Simulation summary

[DFT-PBEsol] RuPd3Ge2Si2 in P4mm, tetragonal: magnetic moment = 0.06 μB/atom
[CHGNet 0.3.0 (machine-learned potential)] Tl3SeO4F in I4/mcm, tetragonal, +1.2% [001] uniaxial strain: energy relative to the unstrained cell = 0.139 meV/atom, uniaxial stress, positive in tension = 0.189 GPa
[DFT-HSE06] Ti4MnAg3 in P4/mmm, tetragonal: theoretical band gap = 0.00 eV
[DFT-HSE06] Pb2NiO3F in P4/nmm, tetragonal: magnetic moment = 0.16 μB/atom